Formula, Symmetry, System, Theory, Result
CaSrRb2AsP, Pmm2, 1/1 superlattice, PET-OMat-S (machine-learned potential), polycrystalline shear modulus in the Voigt-Reuss-Hill approximation 9.08 GPa; Hill-averaged Young's modulus 23.60 GPa; largest normal-mode wavenumber at the simulation cell's Brillouin-zone center 215.3 cm-1; ν (Hill average) 0.299; longitudinal wave speed cL in a polycrystal 3.233 km/s; transverse wave speed cT in a polycrystalline solid 1.730 km/s
SnCoCa, P4/nmm, -, MACE-MPA-0 (machine-learned potential), polycrystalline shear modulus in the Voigt-Reuss-Hill approximation 25.21 GPa; Hill-averaged Young's modulus 63.68 GPa; elastic modulus C11 88.10 GPa; elastic modulus C12 24.77 GPa; elastic modulus C13 26.48 GPa; elastic modulus C33 72.33 GPa